According to RPBE, a Si dangling bond (backed by one Ge, one O and one Si) near the interface of HfO2/SiO2 on Si0.5Ge0.5(001) strained to Si (0.7 Å into the Si0.5Ge0.5 from interface 1, the upper (001) face of Si0.5Ge0.5 against SiO2, total charge 0, reaction: Si• + NH3 → Si-NH2 + H) (remark: one path at one site in one model; the released atom ends up bonded, not free; not checked against measurements) has a forward barrier height of 2.92 eV, an E$_{TS}$ − E$_{FS}$ of 1.50 eV and an energy change of the reaction (products minus reactants) of 1.42 eV. At the DFT (r2SCAN) level, an unbroken Si-O bond near the HfO$_2$-on-Si(001) interface (0.4 Å into the Si from interface 1, the upper (001) face of Si against HfO2, total charge 0, reaction: among the atoms of Si-O + HF, a step that breaks Si-O, Hf-O, O-Hf, O-H, Hf-F, Hf-O, O-Hf, Hf-O and Hf-F and forms Si-F, O-H, O-Hf, O-Hf, Hf-O, Hf-O and O-Hf) (remark: one path at one site in one model; a more direct path may be much lower; may include a change elsewhere in the stack; not checked against measurements) shows a forward barrier height of 2.57 eV and an E$_{TS}$ − E$_{FS}$ of 0.28 eV. At the HISS level, an S vacancy near the interface of amorphous Al$_2$O$_3$ on single-layer MoS$_2$ (1.5 Å into the monolayer MoS2 from interface 2, total charge +1, reaction: H in the S vacancy → the vacancy + H on a nearby anion) (remark: one path at one site in one model; not checked against measurements) shows a forward barrier height of 1.67 eV, an E$_{TS}$ − E$_{FS}$ of 3.19 eV and an energy change of the reaction (products minus reactants) of -1.52 eV. At the r2SCAN+rVV10 level, an O DB with two Hf back bonds near the amorphous HfO$_2$/monolayer MoS$_2$ interface (1.5 Å into the amorphous HfO2 from interface 2, total charge 0, reaction: O-H + H′2 → O-H′ + HH′) (remark: one path at one site in one model; may include a change elsewhere in the stack; not checked against measurements) shows a forward barrier height of 1.91 eV, an E$_{TS}$ − E$_{FS}$ of 1.61 eV and an energy change of the reaction (products minus reactants) of 0.30 eV. According to HISS, a Si dangling bond back-bonded to two C and one O near the SiO$_2$/3C-SiC(001) interface (0.8 Å into the 3C-SiC from interface 1, total charge +1, reaction: Si-H + H in a bond of the channel → bare Si + H2) (remark: one path at one site in one model; the bonds that change differ from those named; an end point may not be fully relaxed; more than one step, with one saddle converged; the same calculation in HSE06 missed its lab check) has a forward barrier height of 1.73 eV and an E$_{TS}$ − E$_{FS}$ of 1.33 eV. According to hybrid DFT (HSE06), a near-interface Si dangling bond backed by three N, Si$_3$N$_4$ on GaN(1$\bar{1}$00) (4.5 Å into the amorphous Si3N4 from interface 1, total charge 0, reaction: Si• + H2 → Si-H + H) (remark: one path at one site in one model; the released atom ends up bonded, not free; not checked against measurements) has a forward barrier height of 0.49 eV. According to DFT (r2SCAN), a Si dangling bond with three Si back-bonds in the near-interface region of Si(001) covered by SiO$_2$ (0.7 Å into the Si from interface 2, total charge 0, reaction: Si-H → bare Si + H in a nearby bond) (remark: one path at one site in one model; the same calculation in HSE06 missed its lab check) has a forward barrier height of 2.24 eV. At the DFT (r2SCAN) level, a regular Hf–O bond near the interface of orthorhombic-phase HfO$_2$(100) on amorphous SiO$_2$ (0.6 Å into the orthorhombic HfO2 from interface 1, total charge 0, reaction: Hf-O + HF → Hf-F + H-O) (remark: one path at one site in one model; not checked against measurements) shows a forward barrier height of 0.40 eV, an E$_{TS}$ − E$_{FS}$ of 0.49 eV and an energy change of the reaction (products minus reactants) of -0.09 eV.